Within r²SCAN+U, the calcium lanthanum plutonium oxide CaLaPuO6 (P-31c, No. 163) is found to have an electrons per atom (filled shells, La 5d) of 1.0, a band centre from the valence band top (filled shells, La 5d) of -2.41 eV, an electrons per atom (filled shells, La 4f) of 0.2, a band centre from the valence band top (filled shells, La 4f) of -1.45 eV, an electrons per atom (filled shells, Pu 6d) of 1.6 and a band centre from the valence band top (filled shells, Pu 6d) of -3.12 eV. Within r2SCAN, the Hf-Nb-Zn compound Hf2NbZn (P4/mmm, No. 123) is found to have an electrons per atom (filled shells, Hf 5d) of 3.2, a band centre from the Fermi level (filled shells, Hf 5d) of -1.75 eV, an electrons per atom (filled shells, Nb 4d) of 4.5, a band centre from the Fermi level (filled shells, Nb 4d) of -1.63 eV, an electrons per atom (filled shells, Zn 3d) of 9.9 and a band centre from the Fermi level (filled shells, Zn 3d) of -7.03 eV. the V-W-Pt compound V2WPt8 (C2/m, No. 12) was studied in r2SCAN, where its electrons per atom (filled shells, V 3d) equals 3.8, its band centre from the Fermi level (filled shells, V 3d) equals -2.18 eV, its electrons per atom (filled shells, W 5d) equals 4.8, its band centre from the Fermi level (filled shells, W 5d) equals -3.74 eV, its electrons per atom (filled shells, Pt 5d) equals 8.9 and its band centre from the Fermi level (filled shells, Pt 5d) equals -3.95 eV. PtSrGeO5 (C2/c, No. 15) was studied in r2SCAN, where its electrons per atom (filled shells, Pt 5d) equals 7.6, its band centre from the valence band top (filled shells, Pt 5d) equals -4.45 eV, its electrons per atom (filled shells, Ge 4s) equals 0.6, its band centre from the valence band top (filled shells, Ge 4s) equals -9.23 eV, its electrons per atom (filled shells, Ge 4p) equals 1.0 and its band centre from the valence band top (filled shells, Ge 4p) equals -6.10 eV. Within r2SCAN, the Mg-Ni-Ga compound Mg3Ni2Ga2 (Pbcm, No. 57) is found to have an electrons per atom (filled shells, Ni 3d) of 9.0, a band centre from the Fermi level (filled shells, Ni 3d) of -1.77 eV, an electrons per atom (filled shells, Ga 4s) of 1.5, a band centre from the Fermi level (filled shells, Ga 4s) of -6.63 eV, an electrons per atom (filled shells, Ga 4p) of 3.2 and a band centre from the Fermi level (filled shells, Ga 4p) of -2.77 eV. Within r2SCAN, the Sc-Hf-Pd-Al compound ScHfPd2Al4 (Amm2, No. 38) is found to have an electrons per atom (filled shells, Al 3p) of 2.3 and a band centre from the Fermi level (filled shells, Al 3p) of -3.22 eV. Within r²SCAN+rVV10, C23H27BrO4 (P1) is found to have an electrons per atom (filled shells, C 2p) of 2.8, a band centre from the valence band top (filled shells, C 2p) of -4.82 eV, an electrons per atom (filled shells, H 1s) of 0.7, a band centre from the valence band top (filled shells, H 1s) of -5.18 eV, an electrons per atom (filled shells, O 2p) of 4.4 and a band centre from the valence band top (filled shells, O 2p) of -4.23 eV. Within r2SCAN, Sm-type Y (R-3m) is found to have an electrons per atom (filled shells, Y 4d) of 2.0 and a band centre from the Fermi level (filled shells, Y 4d) of -0.98 eV. Within r2SCAN, the rubidium lithium niobium oxide RbLi6NbO6 (R-3m, No. 166) is found to have an electrons per atom (filled shells, Rb 4p) of 5.9, a band centre from the valence band top (filled shells, Rb 4p) of -9.85 eV, an electrons per atom (filled shells, Nb 4d) of 2.6, a band centre from the valence band top (filled shells, Nb 4d) of -3.22 eV, an electrons per atom (filled shells, O 2p) of 5.2 and a band centre from the valence band top (filled shells, O 2p) of -1.65 eV. Within r2SCAN, the Ba-Ca-Mg-Au compound BaCaMg2Au4 (R-3m, No. 166) is found to have an electrons per atom (filled shells, Ba 5p) of 6.0, a band centre from the Fermi level (filled shells, Ba 5p) of -14.01 eV, an electrons per atom (filled shells, Au 5d) of 9.8 and a band centre from the Fermi level (filled shells, Au 5d) of -4.82 eV. Within r2SCAN, the Sr-Ca-Zn compound SrCaZn (I4mm, No. 107) is found to have an electrons per atom (filled shells, Zn 3d) of 10 and a band centre from the Fermi level (filled shells, Zn 3d) of -7.14 eV. Within r²SCAN+U, Ba2CaPuO6 (C2/m) is found to have an electrons per atom (filled shells, O 2p) of 4.9 and a band centre from the valence band top (filled shells, O 2p) of -2.46 eV.